[r2SCAN] ordered Ge₀.₇₅Si₀.₂₅O₂ [P4̄, tetragonal], (120) surface plane (remark: may be polar): surface energy per unit area = 1.30 J/m²
[r2SCAN] molybdenum(VI) oxide [Ama2, orthorhombic], (010) surface plane: surface energy per unit area = 0.01 J/m²